low-density amorphous InGaZnO4 (4.75 g/cm³), O atom (bonded to 1 In and 2 Zn at 1.89 to 2.03 Å), defect-free quenched configuration #8 | LAK on r²SCAN geometries (remark: such values missed their lab check; a learned potential made the glass) | ¹⁷O C_Q 4.52 MHz
amorphous In-Ga-Zn-O (In:Ga:Zn = 2:2:1), O atom (bonded to 1 In, 1 Ga and 1 Zn at 1.83 to 2.18 Å), defect-free quenched configuration #1 | HSE06 on r²SCAN geometries (remark: such values missed their lab check; a learned potential made the glass) | ¹⁷O C_Q -4.88 MHz